rev-vdW-DF2 gives an adatom of Cr on free-standing monolayer 2H-MoS2 (remark: not checked against measurements) a formation energy when neutral (from bcc Cr) of 2.93 eV.